First-principles data

| Crystal | Space group | Method | Remark | Result |
|---|---|---|---|---|
| AgPdO2 | P2/m | r2SCAN with spin–orbit coupling | The undoped crystal's own electrons and holes change the coefficient by 10 μV/K or more up to 10¹⁸ per cm³ at 300 K, up to 10²⁰ at 600 K and up to 10²¹ at 900 K, and the second set's often at heavier doping and lower temperature too. Those values, of which some even have their sign reversed, hang on the gap, and on giving electrons and holes the same relaxation time. r2SCAN usually makes a gap too narrow. HSE06 gives these bands a gap of 1.23 eV | undoped Seebeck coefficient along the best-conducting direction at 300 K -209 μV K⁻¹; undoped Seebeck coefficient along the best-conducting direction at 600 K -148 μV K⁻¹; undoped Seebeck coefficient along the best-conducting direction at 900 K -135 μV K⁻¹; S (undoped, second-best conducting axis, 300 K) -256 μV K⁻¹; S (undoped, second-best conducting axis, 600 K) -164 μV K⁻¹; S (undoped, second-best conducting axis, 900 K) -151 μV K⁻¹ |
| Cs2Te5 | Cmcm | HSE06 with spin–orbit coupling | - | thermopower S (undoped, T = 600 K) -204 μV K⁻¹; thermopower S (undoped, T = 900 K) -225 μV K⁻¹ |